DFT results

We ran r²SCAN on HSE06 geometries on B on Si's site next to interstitial C in 4H-SiC (P63mc) (4H polytype, charge 0, spin 1/2, on the hexagonal site of Si, about Cs symmetry, nucleus: C with 1 B at 1.58 Å and 3 Si at 1.86 to 1.95 Å, 2.49 Å from the atom with the most spin, mean of 2 alike) and found that its integrated spin magnetization in the atom's Voronoi volume is 0.036 electrons. When Ti on Hf's site next to a vacancy of O in monoclinic HfO2 (P21/c) (charge 0, spin 1, on the O site with 3 Hf at a mean 2.08 Å, about C1 symmetry, nucleus: Hf with 7 O at 2.05 to 2.25 Å, 6.19 Å from the atom with the most spin) is calculated with PBEsol on HSE06 geometries, the integrated spin magnetization in the atom's Voronoi volume is 0.004 electrons. When the Mg_Si-v_O associate in quartz (SiO2) (P3221, trigonal) (charge +1, spin 1/2, about C1 symmetry, nucleus: Si with 4 O at 1.59 to 1.67 Å, 1.67 Å from the atom with the most spin) is calculated with PBEsol on HSE06 geometries (remark: HSE06, which gave the structure, may spread the hole too far), the integrated spin magnetization in the atom's Voronoi volume is -0.007 electrons. We ran DD-PBE0 on HSE06 geometries on the Zn_Si defect in Si (charge -1, spin 1/2, about Cs symmetry, nucleus: Si with 4 Si at 2.36 Å, 7.73 Å from the atom with the most spin, mean of 2 alike) and found that its integrated spin magnetization in the atom's Voronoi volume is 0.012 electrons. We ran DD-PBE0 on HSE06 geometries on the N_Si defect in beta-Si3N4 (charge 0, spin 1/2, about C1 symmetry, nucleus: Si with 4 N at 1.71 to 1.77 Å, 2.63 Å from the atom with the most spin) and found that its integrated spin magnetization in the atom's Voronoi volume is 0.014 electrons. When the Co_Ga defect in β-Ga2O3 (C2/m, monoclinic) (charge -1, spin 3/2, on the Ga site with 6 O at a mean 2.00 Å, about Cs symmetry, nucleus: Co with 6 O at 2.00 to 2.18 Å, part of the defect and with the most spin) is calculated with r²SCAN on HSE06 geometries, the integrated spin magnetization in the atom's Voronoi volume is 2.680 electrons.